1. dissociative attachment process e + HNiPr₂ → H⁻ + (CH₃)₂CHNHC(CH₃)₂ in the gas phase, parent molecule: diisopropylamine: CCSD(T)//ωB97X-D3(BJ) (remark: not checked against measurements) reaction threshold energy from thermochemistry at 0 K 3.11 eV
2. gas-phase dissociative electron attachment e⁻ + Mg(NMe2)2 → Mg(NMe2)⁻ + NMe2: B2GP-PLYP-D3(BJ)//ωB97X-D3(BJ) (remark: not checked against measurements) reaction threshold energy from thermochemistry at 0 K 1.76 eV